Computed values

Cu(111) (clean surface), N atom (in NO2; bonded to 2 O) of reacted HNO3 (split into NO2 (on Cu) and OH (on Cu)), coverage 1.14 per nm²
functional: r2SCAN+rVV10
remark: other products may be lower
interatomic distance between bonded N and O atoms: 1.25 Å
height along the surface normal, measured from the adsorbate-free slab's topmost heavy atom: 2.7 Å